First-principles data

1. Cs2FeO(PO4) (No. 31): r2SCAN+U computed bandgap 3.31 eV